Computed values

r²SCAN run on orthorhombic LaInO3 [Pnma, no. 62], neutral vacancy on the In sublattice (V(In)), In-rich growth conditions finished: unrelaxed formation energy = 10.12 eV, change of net moment = 1 μB